Calculations on a neutral N vacancy (site 2 of 3) in Ga2AlN3 (Cmc21) (24-atom cell) with PBEsol (remark: doubtful) yield a total magnetization of the cell of 0.180 Bohr magnetons and a largest atomic spin magnetic moment of 0.031 Bohr magnetons.
Calculations on S-site P in ZnCo2S4 (I41/amd) (1 in 16) with RPBE (remark: doubtful: the moment doesn't fit the electron count, so bands are partly filled on this k-mesh) yield a total magnetization of the cell of 0.655 Bohr magnetons and a largest atomic spin magnetic moment of 0.088 Bohr magnetons.
Calculations on a neutral Se-on-Sb antisite defect in Na3SbSe3 (P213) (28-atom cell) with PBE yield a total magnetization of the cell of 0.998 Bohr magnetons and a largest atomic spin magnetic moment of 0.177 Bohr magnetons.
Calculations on O-site N (site 7 of 9) in lanthanum yttriate (P3m1) (11.1% N) with revPBE (remark: doubtful: the moment doesn't fit the electron count, so bands are partly filled on this k-mesh) yield a total magnetization of the cell of 0.510 Bohr magnetons and a largest atomic spin magnetic moment of 0.373 Bohr magnetons.